Within DFT-HSE06, a nearest-neighbor O_i–Al_La pair in A-La2O3 (energetically preferred configuration in each charge state) (remark: the pair may not be bound; not checked against measurements) is found to have a ΔEf (q = 0) at a hydrostatic volume change ΔV/V0 = -1.5% of -36 meV, a ΔEf (q = 0) at a hydrostatic volume change ΔV/V0 = +1.5% of 22 meV, a ΔE_form (-2% biaxial strain, (001) plane, q = 0) of -448 meV, a ΔE_form (+2% biaxial strain, (001) plane, q = 0) of 295 meV, a change in defect formation energy at -1% strain under uniaxial stress along [100] for charge state 0, most favorable orientation of -73 meV and a change in defect formation energy at +1% strain under uniaxial stress along [100] for charge state 0, most favorable orientation of -50 meV.
gaseous LaBr (name: lanthanum monobromide) was studied in PBE0-D3(BJ)//ωB97X-D3(BJ) (remark: a ground state's spin is unsure), where its singlet–triplet splitting ΔEST (triplet minus singlet, no ZPE) equals -0.01 eV.
Within PBEsol + Landauer transport, the bcc Mo(110)/O (55.2 atoms/nm²)/bcc Mo(110) interface (listed in order from bottom to top, close-packed rows aligned in plane) (remark: the same calculation in r2SCAN missed its lab check on sharp joins of pure metals; an idealized interface; a lower structure may exist) is found to have a resistance–area product (RA) of 9.70 fΩ m², a mean reflection coefficient for electrons of 92.1 % and a specific Landauer conductance (per unit area) of 0.09489 ×10¹⁵ S/m².
Within DFT-HSE06, near-interface regular Zn–O bond, a-Al2O3 on a-InGaZn4O7 (0.2 Å into the amorphous Al2O3 from interface 1, total charge 0, reaction: among the atoms of Zn-O + HF, a step that breaks Zn-O, O-H, O-Al, Al-O, Al-O, Al-O, Al-O and F-H and forms Ga-O, O-Al, O-Al, O-Al, Al-O, Al-F, Al-O, Al-O, Al-O, Al-F, Al-O and O-H) (remark: one path at one site in one model; a more direct path may be much lower; an end point may not be fully relaxed; may include a change elsewhere in the stack; more than one step, with one saddle converged; the path dips below its start; not checked against measurements) is found to have an Ea,fwd of 0.23 eV.
Within HSE06-D3//r2SCAN+rVV10, GaMe3 adsorbed on chlorinated rutile TiO2(110), with 2.6 terminal Cl and 2.6 bridging Cl per nm² (coverage 0.87 per nm², reacted: split into GaCH3 (on Cl and O) and C2H6 (unbound), 2 Ga-C bonds opened and 1 C-C bond formed) (remark: not checked against measurements; electrons probably enter the slab's conduction band, so it's sensitive to the cell and method; depends on the slab's thickness; other products may be lower) is found to have a ΔE_ads, reactive, from the gas phase (exothermic < 0) of -2.40 eV.
A Zn atom (bonded to 4 O; to 5 O without the defect; 3.55 Å from the defect) at interstitial H (charge -1; as H on metal; nearest metals Zn at 1.7 Å, In at 1.9 Å, In at 2.9 Å, Zn at 3.1 Å and In at 3.5 Å) in In-Ga-Zn oxide (amorphous, 5:1:3 metal atomic ratio) was studied in DFT-r2SCAN (remark: such values missed their lab check; a learned potential made the glass; usually not the lowest form at this charge; includes a lasting rearrangement of the glass), where its C_Q(⁶⁷Zn) equals 33.8 MHz and its electric-field-gradient (EFG) asymmetry η equals 0.42.
An O atom (bonded to 4 In; 3.14 Å from the defect) at interstitial H (charge +1; as a hydroxyl; nearest metals Zn at 2.4 Å, Ga at 2.5 Å, Ga at 2.5 Å, In at 2.6 Å and In at 3.0 Å) in amorphous InGaZnO4 of low density (5.53 g/cm³) was studied in DFT-r2SCAN (remark: such values missed their lab check; a learned potential made the glass), where its C_Q (e²qQ/h) of ¹⁷O equals 2.48 MHz and its electric-field-gradient (EFG) asymmetry η equals 0.53.
wurtzite Ga0.75Sc0.25N with B on 4.17% of the cation sites (stress-free, one quasi-random Ga34Sc12B2N48 cell) was studied in DFT-PBEsol (remark: not checked against measurements), where its longitudinal wave velocity along the c axis at constant electric displacement equals 7.19 km s⁻¹.
Within DD-PBE0 on HSE06 geometries, the Cu_Si defect in Si2N2O (Cmc21) (charge +1, spin 2, about C1 symmetry, nucleus: Cu with 1 O at 1.78 Å and 3 N at 1.85 to 1.97 Å, part of the defect and with the most spin) (remark: not checked against measurements) is found to have a ⁶³Cu NQCC (eQV_zz/h) of 87.3 MHz.
the gas-phase dissociative electron attachment e⁻ + PCl2(OiPr) → PCl(OiPr)⁻ + Cl was studied in ωB97M-V//ωB97X-D3(BJ) (remark: not checked against measurements), where its reaction threshold energy from thermochemistry at 0 K equals 2.53 eV.
gaseous TiCl3(NEtMe) (name: trichloro(ethylmethylamido)titanium) was studied in PBE0-D3(BJ)//ωB97X-D3(BJ) (remark: not checked against measurements; the ion is at best metastable), where its adiabatic ionization energy (AIE) equals 8.50 eV.
Within r2SCAN+rVV10 on r2SCAN geometries, the recoil ejection of CuBr from the surface of surface obtained by adding 1.5 Br atoms per nm² to bare Cu(111) (kick along the outward normal to the group CuBr as a whole with ligands that it shared with its neighbours, which has 9 Cu-Cu and 2 Br-Cu bonds to the surface and whose Cu lies 2.02 Å below the highest atom, 0.66 nm² cell at 0 K) (remark: the same calculation in r2SCAN missed its lab check on differences between elements' cohesive energies) is found to have a frozen-fragment dissociation energy for loss of neutral CuBr of 5.32 eV.
The reaction Si-CH3 + H2 → Si-H + CH4 of one molecule with one Si-CH3 bond in hydrogenated amorphous silicon carbonitride (SiCN:H) with 39% H (modelled as Si36N22C28H54) (at one 1.87 Å bond picked for a low transition state, with the attacked Si bonded to 2 N and 2 C, and the leaving C to 3 H and 1 Si at angles of 109°, 110° and 114° to the bond) was studied in r2SCAN+rVV10 (remark: this method missed its lab check on reaction energies; the glass is a bond-switching model), where its net reaction energy (zero at infinitely separated molecule and glass, byproduct evolved as free gas, exothermic negative) equals -0.29 eV.
gaseous RuMe2 (name: dimethylruthenium) was studied in PBE0-D3(BJ)//ωB97X-D3(BJ) (remark: the singlet is spin-contaminated, so the true gap is probably about twice this), where its singlet–triplet splitting ΔEST (singlet minus triplet, no ZPE) equals 0.35 eV.
Within RPBE, the Σ11 (995)/(-3 -3 13)[1-10] asymmetric tilt grain boundary in fcc Al (remark: not checked against measurements; a lower structure may exist) is found to have a work of separation into two free surfaces of 1.38 J/m².
Within B2GP-PLYP-D3(BJ)//ωB97X-D3(BJ), the gas-phase dissociative electron attachment e⁻ + TiCl(OEt) → TiCl⁻ + OEt (remark: not checked against measurements; a structure keeps a stray imaginary mode) is found to have a reaction threshold energy from thermochemistry at 0 K of 3.82 eV.